Computed values

Formula & Space group & Theory & Result \\
\hline
KMg4As3 & P4/mmm & PBEsol & E_f -0.62 eV atom⁻¹ \\
tetragonal MgB2O4 & I4/m & SevenNet-l3i5 (machine-learned potential) & bulk elastic modulus 48 GPa \\
CdZr3N & Cmcm & PBEsol & bulk elastic modulus 132 GPa \\
tetragonal CaMgPb2P4 (calcium magnesium lead phosphide) & I-4 & PET-MAD-S 1.6+D3(BJ) (machine-learned potential) & Voigt–Reuss–Hill shear modulus 15.10 GPa; E_VRH 41.24 GPa; c11 71.27 GPa; c12 44.70 GPa; c13 45.99 GPa; c33 52.54 GPa \\